DFT results

Task: estimate the TPSS result for rock-salt ZnS [Fm-3m] (remark: doubtful: it includes the strain energy of another functional's geometry).
Answer: structural energy difference relative to the P63mc form 233.9 meV/atom